Calculated properties

[r2SCAN+U] manganese tungstate (MnWO4) [P2/c], (010) facet, outermost layer 2 O, subsurface Mn: surface energy γ = 0.53 J m-2
[r²SCAN] HoB2 [P6/mmm], (10-11) surface, ending in B over Ho: surface energy γ = 1.91 J m-2
[r2SCAN+rVV10] NdK2P2S7 [P21/c], (10-3) facet, outermost layer a half layer of S, subsurface a half layer of K4S8, a half layer of S and P: surface energy γ = 0.28 J m-2
[r²SCAN] TaInZn2N4 [Pmn21], (010) facet, outermost layer Zn2N2, subsurface InTaN: surface energy γ = 0.94 J m-2
[r²SCAN] La3SbO7 [Cmcm], (100) facet, outermost layer La, subsurface 3 O: surface energy γ = 1.45 J m-2
[r²SCAN] CaLiSi2 [Pnma], (001) facet, outermost layer Si, subsurface Li: surface energy γ = 0.84 J m-2
[r²SCAN] cobalt arsenide (CoAs) [Pnma], (101) facet, outermost layer As, subsurface Co2As: surface energy γ = 1.07 J m-2
[r²SCAN] GaZr2P3O12 [R-3c], (01-12) facet, outermost layer a half layer of GaO2, subsurface PO2: surface energy γ = 0.66 J m-2